According to GGA-PBE, hexagonal Ti2AlB6 (P6/mmm, #191) has a magnetic moment of 0.0 μB/atom.